DFT results

HISS gives GaZr₃HfSi in C2 a volume of 19.7 Å3/atom.
r²SCAN gives Si_{Al} in AlCu₂Mn Heusler alloy (doped with 25% silicon) a D(E) averaged from about 0.4 eV below to about 0.4 eV above EF of 0.286 states/eV per atom, a total spin magnetic moment of the cell of 15.13 μB and a largest atomic spin magnetic moment of 3.896 μB.
PET-OMat-S (machine-learned potential) predicts that Va_{Nb}⁰ in InMn₄Nb in F-43m (24-atom cell, chemical potentials of the pure elements) has an energy of formation of 3.73 eV.
r²SCAN predicts that PbMgSSe in P-6m2 has a computed lowest direct band-gap energy E_dir of 1.449 eV.